PBE0@PBE predicts that alpha-quartz GeO2 in P3221 has a computed band gap of 6.07 eV. When GeO2 (P3221) is measured, the band gap is 6.6 eV (hexagonal, quartz type). PBE+D3(BJ) gives Mo2ReS8V in Pmm2 a computed band gap of 0.00 eV. r2SCAN predicts that CrTe3Zn2 in Imm2 has a computed band gap of 0.00 eV. r²SCAN+rVV10 gives CdI3K in Pm-3m (under an applied pressure of 8 GPa) a computed band gap of 0.21 eV. r²SCAN+rVV10 gives low quartz (silicon(IV) oxide) (under biaxial strain of -0.5% in the (0001) plane) a computed band gap of 6.16 eV. When unstrained SiO2 (quartz, P3121) is measured, the band gap is 9.0 eV (approximate). LDA gives GeHf5N8 in I-4 a computed band gap of 1.69 eV. r2SCAN predicts that PtSiTi in F-43m (under biaxial strain of -2.4% in the (001) plane) has a computed band gap of 0.97 eV. BLYP predicts that Al4C5HfZr in R3m (under an applied pressure of 4.5 GPa) has a computed band gap of 0.00 eV.